DFT results

Crystal & Symmetry & Case & Theory & Result \\
\hline
tetragonal NbTa$_2$VC$_4$ & P4/mmm, no. 123 & constrained to the TiTa$_2$NbC$_4$ lattice & mBEEF & average DOS within approximately ±0.2 eV of the Fermi level 0.437 states/eV per atom \\
tetragonal TaGe$_2$ & P4/nmm, no. 129 & - & vdW-DF3-opt2 & average DOS within approximately ±0.2 eV of the Fermi level 0.372 states/eV per atom; relative total energy (P6222 phase taken as zero) 77.18 meV atom⁻¹ \\
cubic PbAgSc & F$\bar{4}$3m, no. 216 & - & TM & average DOS within approximately ±0.2 eV of the Fermi level 0.183 states/eV per atom; average Fermi velocity 3.854 10⁵ m/s \\
orthorhombic SnC & Imm2, no. 44 & - & LDA & average DOS within approximately ±0.2 eV of the Fermi level 0.169 states/eV per atom \\
hexagonal AlNiY & P$\bar{6}$2m, no. 189 & - & LAK & average DOS within approximately ±0.2 eV of the Fermi level 0.770 states/eV per atom \\
hexagonal Mo$_3$Ti$_3$Ge$_2$Si & P$\bar{6}$2m, no. 189 & - & PBEsol & average DOS within approximately ±0.2 eV of the Fermi level 0.832 states/eV per atom; G$_H$ 81.07 GPa; isotropic Young's modulus in the Voigt–Reuss–Hill (VRH) scheme 212.7 GPa; elastic stiffness c11 306.5 GPa; elastic stiffness c12 156.6 GPa; elastic stiffness c13 124.8 GPa \\
orthorhombic AlMo & Pmma, no. 51 & constrained to the MoPt lattice & LDA & average DOS within approximately ±0.2 eV of the Fermi level 0.574 states/eV per atom; average Fermi velocity 5.362 10⁵ m/s \\
orthorhombic InZr$_3$B$_4$ & Pmmm, no. 47 & - & PBEsol & average DOS within approximately ±0.2 eV of the Fermi level 0.318 states/eV per atom; G$_H$ 111.5 GPa; isotropic Young's modulus in the Voigt–Reuss–Hill (VRH) scheme 272.1 GPa; Poisson's ratio (Voigt–Reuss–Hill average) 0.221; longitudinal wave speed c$_L$ in a polycrystal 6.674 km s⁻¹; isotropic aggregate V$_S$ 3.996 km s⁻¹ \\
trigonal Sn$_2$VS$_2$Se$_4$ & P3m1, no. 156 & - & rVV10+SOC & average DOS within approximately ±0.2 eV of the Fermi level 0.493 states/eV per atom; largest local spin magnetic moment μ$_{spin}$ 1.431 Bohr magnetons; magnitude of the largest atomic orbital magnetic moment 0.038 Bohr magnetons \\
Mo2Al & P-3m1 & - & MS2 & average DOS within approximately ±0.2 eV of the Fermi level 0.482 states/eV per atom; average Fermi velocity 5.994 10⁵ m/s \\
L10 VIr & P4/mmm & +5.4% shear strain between [110] and [001] & r²SCAN & average DOS within approximately ±0.2 eV of the Fermi level 1.038 states/eV per atom; average Fermi velocity 4.518 10⁵ m/s; energy relative to the unstrained structure 19.66 meV atom⁻¹; shear component of the stress tensor 8.389 GPa \\
monoclinic Cu$_2$MgSiOTe$_3$ & Cm, no. 8 & - & LDA & average DOS within approximately ±0.2 eV of the Fermi level 0.022 states/eV per atom \\
orthorhombic AlSc$_3$O & Pmmm, no. 47 & constrained to the Sc$_3$InO lattice & HISS & average DOS within approximately ±0.2 eV of the Fermi level 0.406 states/eV per atom \\
monoclinic Ti$_2$W$_2$Si$_3$Ge & Pm, no. 6 & - & mBEEF & average DOS within approximately ±0.2 eV of the Fermi level 0.459 states/eV per atom \\
trigonal AlZnNi$_4$Zr$_2$ & P$\bar{3}$m1, no. 164 & - & r²SCAN+rVV10 & average DOS within approximately ±0.2 eV of the Fermi level 0.673 states/eV per atom \\
orthorhombic NiIr$_2$La$_2$ & Immm, no. 71 & - & TM & average DOS within approximately ±0.2 eV of the Fermi level 0.513 states/eV per atom \\